First-principles data

According to DFT-PBEsol, SrPbF4 (R-3m, rhombohedral) has a directional harmonic mean hole mass ⟨1/m_h*⟩⁻¹ of 4.707 m_e, a G_Hill of 28.67 GPa, a Hill-averaged Young's modulus of 76.34 GPa, an elastic stiffness coefficient c11 of 112.3 GPa and an elastic stiffness coefficient c12 of 55.65 GPa.